Calculated properties

Crystal; System; Functional; Remark; Initial-state zinc 1s core-electron binding energy minus its mean value in the film without defects [eV]; Initial-state Zn 1s core-level shift (CLS) from the same atom's binding energy in the pristine structure [eV]
amorphous-phase InGaZnO4; "Zn atom (bonded to 4 O; 2.55 Å from the defect) at an O vacancy holding one H (charge -1; as H on metal; the missing O was bonded to 1 In, 1 Ga and 1 Zn; nearest metals In at 1.6 Å, Ga at 1.7 Å, Zn at 2.5 Å, Zn at 2.7 Å and Ga at 3.7 Å)"; r2SCAN; "not checked against measurements; a learned potential made the glass; metals trap two of the electrons, and in HSE06 such forms are almost never as stable as charge +1; without the cell's charged background, about 0.2 eV higher per unit of positive charge; with the core hole its sign may differ"; 0.31; 0.52
amorphous gallium zinc oxide with an atomic Ga:Zn ratio of 1:1; "Zn atom (bonded to 3 O and 1 H; to 4 O without the defect; 1.75 Å from the defect) at an O vacancy holding one H (charge +1; as H on metal; the missing O was bonded to 2 Ga and 2 Zn; nearest metals Zn at 1.6 Å, Zn at 1.9 Å, Ga at 3.1 Å, Zn at 3.1 Å and Ga at 3.2 Å)"; r2SCAN; "not checked against measurements; a learned potential made the glass; includes a lasting rearrangement of the glass; without the cell's charged background, about 0.2 eV higher per unit of positive charge; with the core hole its sign may differ"; 0.64; 0.26
amorphous phase of In-Ga-Zn-O with 5:1:6 cation stoichiometry; "Zn atom (bonded to 4 O; 3.47 Å from the defect) at interstitial H (charge -1; as a hydroxyl; nearest metals Zn at 2.3 Å, Zn at 2.4 Å, In at 2.7 Å, In at 2.7 Å and In at 3.1 Å)"; r2SCAN; "not checked against measurements; a learned potential made the glass; metals trap two of the electrons, and in HSE06 such forms are almost never as stable as charge +1; includes a lasting rearrangement of the glass; without the cell's charged background, about 0.2 eV higher per unit of positive charge; with the core hole its sign may differ"; 0.04; 0.16
amorphous phase of In-Ga-Zn-O with 1:1:2 cation stoichiometry; "Zn atom (bonded to 4 O; 2.26 Å from the defect) at interstitial H (charge -1; as a hydroxyl; nearest metals Zn at 2.3 Å, Zn at 2.4 Å, In at 2.5 Å, Ga at 2.6 Å and Ga at 2.8 Å)"; r2SCAN; "not checked against measurements; a learned potential made the glass; it may ionize in a larger cell; metals trap two of the electrons, and in HSE06 such forms are almost never as stable as charge +1; without the cell's charged background, about 0.2 eV higher per unit of positive charge; with the core hole its sign may differ"; 0.11; -0.10
amorphous phase of In-Ga-Zn-O with 1:1:4 cation stoichiometry; "Zn atom (bonded to 3 O; to 4 O without the defect; 2.38 Å from the defect) at an O vacancy holding two H (charge +2; as one H on metal and a hydroxyl; the missing O was bonded to 1 In and 3 Zn; nearest metals Zn at 1.9 Å, Zn at 2.0 Å, Zn at 2.4 Å, In at 2.6 Å and Ga at 3.1 Å)"; r2SCAN; "not checked against measurements; a learned potential made the glass; without the cell's charged background, about 0.2 eV higher per unit of positive charge; with the core hole its sign may differ"; 1.17; 0.95
amorphous In-Ga-Zn oxide (In:Ga:Zn = 1:3:6); "Zn atom (bonded to 4 O; to 5 O without the defect; 3.15 Å from the defect) at interstitial H (charge -1; as a hydroxyl; nearest metals Zn at 2.5 Å, Zn at 2.6 Å, Zn at 2.7 Å, Ga at 2.8 Å and Ga at 2.8 Å)"; r2SCAN; "not checked against measurements; a learned potential made the glass; metals trap two of the electrons, and in HSE06 such forms are almost never as stable as charge +1; without the cell's charged background, about 0.2 eV higher per unit of positive charge; with the core hole its sign may differ"; 0.41; 0.28
amorphous phase of In-Ga-Zn-O with 4:2:3 cation stoichiometry; "Zn atom (bonded to 4 O; 2.54 Å from the defect) at an O vacancy holding two H (charge +2; as one H on metal and a hydroxyl; the missing O was bonded to 2 In and 2 Ga; nearest metals Ga at 1.8 Å, Ga at 2.2 Å, In at 2.4 Å, In at 2.5 Å and Zn at 3.5 Å)"; r2SCAN; "not checked against measurements; a learned potential made the glass; without the cell's charged background, about 0.2 eV higher per unit of positive charge; with the core hole its sign may differ"; 0.47; 0.52
amorphous In-Zn oxide (In:Zn = 1:1); "Zn atom (bonded to 5 O; 2.77 Å from the defect) at interstitial H (charge -1; as a hydroxyl; nearest metals In at 2.3 Å, In at 2.7 Å, Zn at 2.8 Å, In at 2.8 Å and Zn at 3.0 Å)"; r2SCAN; "not checked against measurements; a learned potential made the glass; it may ionize in a larger cell; metals trap two of the electrons, and in HSE06 such forms are almost never as stable as charge +1; includes a lasting rearrangement of the glass; without the cell's charged background, about 0.2 eV higher per unit of positive charge; with the core hole its sign may differ"; -0.19; 0.06